First-principles data

Ag2F4Zn (No. 227) by HSE06 -> calculated direct band gap 2.94 eV
Sr2Nb2SiO7 (Pmc21) by DD-RSH-CAM with spin-orbit coupling -> calculated excess of the smallest direct bandgap over the fundamental bandgap at the DD-RSH-CAM level 0.02 eV
WN (tungsten mononitride) (No. 221) by r2SCAN -> shear elastic modulus 245 GPa, Young's modulus 603 GPa; vs measured: WN (phase not stated): Young's modulus = 390 GPa (single crystal)
Ga2N4TiZn (No. 31), substitutional Mg impurity at the Ga site (MgGa) by r²SCAN, against HSE06's band edges -> depth of the impurity acceptor level above the top of the valence band 0.35 eV, deepest defect transition level, from the nearer of the VBM and CBM 0.35 eV
Mg2GeSeBr2Cl2 (P3m1), S on Cl's site by r²SCAN+rVV10, against HSE06's band edges -> depth of the impurity acceptor level above the top of the valence band 0.60 eV, deepest defect transition level, from the nearer of the VBM and CBM 0.60 eV
La3ScNi4 (Pmm2) by r2SCAN -> net magnetization 0.00 μB/atom
La3ZnAlSeS6 (P63), (10-10) surface by band alignment in G0W0 (on r²SCAN's bands) -> IP (G0W0) 5.88 eV, G0W0 electron affinity 2.92 eV, G₀W₀ band-edge margin for HER at pH 7 1.10 eV, depth of the G₀W₀ valence band maximum below the water oxidation level at pH 7 0.62 eV, min(HER margin, OER margin) at pH = 7 (G0W0, lowest-energy facet) 0.62 eV
Ge3Pr3Sm2 (No. 193), (10-12) surface plane by r2SCAN -> workfunction 3.21 eV